DFT results

formula & case & method & remark & result \\
\hline
O vacancy with 2 added H atoms near the amorphous HfO$_2$/amorphous In$_2$O$_3$ interface & 1.3 Å into the a-In$_2$O$_3$ from interface 1 & HSE06 & one site in one model; a nearby site is lower; a lower state of another sort isn't counted; a lower structure may be missing; not checked against measurements & binding energy (positive if bound) relative to 2 free H atoms (charge +2 before and after) 4.57 eV \\
W(110) with 3.5 I per nm² on its terrace & etch step *WI + *I → WI2(g) (the W is an adatom, and takes I from the terrace), 1.13 nm² cell & RPBE//r2SCAN+rVV10 & not checked against measurements; another form of the site takes a further ligand with no barrier; the open-shell product is less sure & overall barrier (largest rise from any state to a later one, desorption included) 5.56 eV \\